Crystal, Symmetry, Theory, Result
GaPd₂Cu, Fm3̄m, PBEsol, V/N 13.5 A^3/atom
ordered W₀.₅Mo₀.₅Ru, P4/mmm, LDA, lowest optical phonon frequency at Γ (imaginary shown as negative) 124.7 cm^-1